First-principles data

## iseite (Mn2Mo3O8)
HSE06 results
ΔH_f: -1.99 eV per atom

## Sb4Te5Se (space group Cm)
r²SCAN+rVV10 results
ΔH_f: -0.15 eV per atom

## TiSe5 (space group Cmcm)
r²SCAN+rVV10 results
ΔH_f: -0.65 eV per atom

## Sr4GaSb (space group Pnma)
r²SCAN+rVV10 results
ΔH_f: -0.72 eV per atom